We ran r²SCAN+D4 on a (100)-oriented surface of Rb3AuI2 (I4/mmm, #139) (7.6 Å slab) and found that its electron affinity is 1.80 eV.

We ran r2SCAN meta-GGA on Si8CGe7 (Pm, #6) and found that its ΔH_f is 0.13 eV atom⁻¹.

We ran DFT-LDA on a two-dimensional structure of InGaSe3 (P21/m, #11) (3 layers thick) and found that its calculated E_gap is 1.03 eV.

We ran DFT (PBEsol) on a (11-20)-oriented surface of TiPdGe (P-6m2, #187) (4.3 Å slab) and found that its workfunction is 4.64 eV.

We ran DFT (PBEsol) on Mg3ZnIn (C2/m, #12) and found that its length of lattice vector a is 9.998 angstrom, its b lattice parameter is 4.412 angstrom, its lattice parameter c is 9.322 angstrom, its theoretical density is 4.094 g cm⁻³, its ⟨d_NN⟩ is 2.815 angstrom and its lattice parameter β (conventional cell) is 93.00 °.

We ran HISS on the (110) surface of YZr2Ga (Cmcm) (8.3 Å film) and found that its near-Fermi-level density of states (DOS, window half-width ≈ 0.2 eV) is 0.743 states/eV per atom.

We ran r2SCAN meta-GGA on a (11-20)-oriented surface of LaNi2In (R-3m, #166) (6.6 Å slab) and found that its near-Fermi-level density of states (DOS, window half-width ≈ 0.2 eV) is 0.688 states/eV per atom.

When a neutral Ir vacancy (10-fold site) in Y4Ir4Ga (C2/m) (27-atom cell) is calculated with r2SCAN meta-GGA, the average outward displacement of the defect's nearest neighbors is 0.032 angstrom and the max. displacement of host atoms is 0.090 angstrom.

When a (100)-oriented surface of Hf5N4 (I4/m, #87) (10.6 Å slab) is calculated with DFT (PBEsol), the calculated E_gap is 0.00 eV.

We ran r2SCAN meta-GGA on a (100)-oriented surface of Nb2RhCo2 (P4/mbm, #127) (6.7 Å slab) (remark: doubtful) and found that its near-Fermi-level density of states (DOS, window half-width ≈ 0.2 eV) is 1.050 states/eV per atom.

When the (010) surface of HgZn2S3 (Fdd2) (17.6 Å film) is calculated with MACE-MPA-0+D3(BJ) (machine-learned potential), the E_surf is 0.51 J m⁻².

We ran r²SCAN+SOC on a molybdenum substitutional on tantalum (MoTa) in TaFeSi (Pnma, #62) (1 in every 8 substituted) and found that its near-Fermi-level density of states (DOS, window half-width ≈ 0.4 eV) is 0.628 states/eV per atom.

When a (110)-oriented surface of YAgCu (I4mm, #107) (5.0 Å slab) is calculated with HSE06 hybrid DFT (remark: doubtful), the workfunction is 3.17 eV.

When an iron substitutional on aluminum (FeAl) in tau-MnAl (1 in every 16 substituted) is calculated with HSE06 hybrid DFT, the near-Fermi-level density of states (DOS, window half-width ≈ 0.4 eV) is 0.388 states/eV per atom, the degree of spin polarisation around E_F is -38.36 % and the maximum site-projected spin moment is 3.705 μ_B.

When a silver substitutional on magnesium (AgMg) in rutile MgF2 (P42/mnm, #136) (1 in every 8 substituted) is calculated with r2SCAN meta-GGA, the net spin magnetisation per cell is 1 μ_B and the maximum site-projected spin moment is 0.640 μ_B.

When Sc2BiSbO8 (Immm) is calculated with SCAN, the ΔH_f is -2.37 eV atom⁻¹.